{"compound": "single Ru adatom on Cu(100) with Mo in a quarter of its top layer", "method": "transition-state theory on PBEsol", "remark": "not checked against measurements; the added element's arrangement is assumed; the prefactor is assumed, and may be tenfold off", "Γ_ex per path for adatom exchange with a surface atom at 25 °C [s⁻¹]": 0.076, "Γ_ex per path for adatom exchange with a surface atom at 100 °C [s⁻¹]": 50, "Γ_ex per path for adatom exchange with a surface atom at 250 °C [s⁻¹]": 82000, "Γ_ex per path for adatom exchange with a surface atom at 400 °C [s⁻¹]": 5e+06}